Calculated properties

the activated complex for oxygen diffusion into the (110) face of NiAl terminated by aluminum and nickel (O adlayer at 5.7 atoms nm⁻², 4 per cell, its weakest-bound atom between the most stable site no deeper than 2.15 Å and the most stable site 2.15–4.3 Å deep, other adatoms left on the surface) was studied in rev-vdW-DF2, where its wavenumber ν̃ of the lower of two localised O modes across the path in a static lattice equals 279 cm⁻¹ and its larger of the two oxygen normal-mode frequencies transverse to the reaction path with the host immobilized equals 545 cm⁻¹.